Computed values

PBEsol predicts that Mg5Se4Te (space group I4/mmm) (remark: doubtful) has a hole mass (harmonic mean over directions) of 0.340 m_e.

mBEEF predicts that KTlC<sub>2</sub>O<sub>6</sub> (space group R-3) (remark: doubtful) has a hole mass (harmonic mean over directions) of 3.436 m_e.